Calculated properties

In3Se4 (P-43m), Al incorporated on the In sublattice, 16.7% Al-doped / PBEsol / density of states within about 0.4 eV of the Fermi energy: 0.285 states/eV per atom
WV2IrO8 (Imm2) / HSE06 / largest local spin magnetic moment μ_spin: 1.435 μB
Ba2TaS2Se2 (I4/mmm) / PBEsol / density of states within about 0.2 eV of the Fermi energy: 0.473 states/eV per atom
Ca4Bi2Sb (I-42d), neutral antisite Sb on the Bi sublattice, 28-atom cell, μ_i = μ_i(pure element) / MS-PBEl (remark: doubtful: it includes the strain energy of another functional's geometry) / E_form: -0.33 eV
Ti3PdAl2(100) surface (Cmmm), 5.7-Å-thick slab / HLE17 / electron work function: 4.17 eV
MnSn4Te5(110) surface (I4), 6.9-Å-thick slab / PBEsol (remark: not the ground state) / E_surf: 0.31 J m⁻²
Ag2ZnSiS4 (Pc), Cu substituting for Zn, 1 in 4 / DD-PBE0 / theoretical largest gap near E_F: 2.083 eV / theoretical gap between the highest occupied and lowest unoccupied levels: 0.655 eV / total spin magnetic moment of the cell: 1 μB / largest local spin magnetic moment μ_spin: 0.359 μB [lab value: undoped Ag2ZnSiS4 (monoclinic, Pc): band gap 3.28 eV (direct)]
Sc3Ni8In (R3m), neutral antisite Ni on the Sc sublattice (next to 12 Ni and 4 Sc), 36-atom cell, μ_i = μ_i(pure element) / HSE06 (remark: doubtful: it includes the strain energy of another functional's geometry) / E_form: 1.14 eV
Mg2Al2S2Se3 (P-3m1) / LDA / cell volume per atom: 21.5 Å3/atom
KCrS2O8 (P-3), F incorporated on the O sublattice (4-fold site), 1 in every 24 substituted / DD-r²SCANH / theoretical largest gap near E_F: 4.587 eV / theoretical gap between the highest occupied and lowest unoccupied levels: 1.009 eV / total spin magnetic moment of the cell: 10 μB / largest local spin magnetic moment μ_spin: 2.893 μB
CaCuAs (P-62m) / MACE-MPA-0 (machine-learned potential) / compression modulus: 64 GPa
D03-ordered Fe3Al / SOGGA11 / density of states within about 0.4 eV of the Fermi energy: 1.205 states/eV per atom / near-E_F spin polarization: -1.76 % / largest local spin magnetic moment μ_spin: 2.205 μB [lab value: ordered moment 2.14 μB (ordered bcc, for Fe, Fe site with eight Fe neighbours)]